DFT results

1. HfGeZrTiO8 [I-4, no. 82]: HSEsol (remark: doubtful: it includes the strain energy of another functional's geometry) Hf2ZrTiO8–Ge2ZrTiO8 mixing energy (I-4 endmembers as reference) -54.78 meV atom⁻¹